Simulation summary

r2SCAN+rVV10 run on clean diamond(100)-(2×1) surface with symmetric dimers, Mo atom (bonded to 2 O and 2 Cl, and to 2 C of the surface) of intact adsorbed MoO2Cl2, coverage 0.99 per nm² (remark: partly dissociated, with a bond stretched by over 18%) finished: shortest bond length Mo-O = 1.66 Å, longest bond length Mo-O = 1.97 Å, shortest bond length Mo-Cl = 2.34 Å, longest bond length Mo-Cl = 2.82 Å, shortest bond length Mo-C (to the surface) = 2.08 Å, longest bond length Mo-C (to the surface) = 2.22 Å